Simulation summary

According to PBEsol, a neutral Al vacancy in CoAl in C2/m (36-atom cell) has an electronic density of states near the Fermi level (within about 0.4 eV) of 0.807 states/eV per atom, a spin polarisation of the electronic states near the Fermi level of -19.52 %, a total magnetization of the cell of 8.876 μ_B and a largest local magnetic moment (spin contribution) of 0.764 μ_B. According to PBE, a (101) slab of tetragonal cupric oxide (CuO) in P4<sub>2</sub>/mmc, #131 (10.2 Å thick film) has a surface energy of 0.58 J/m².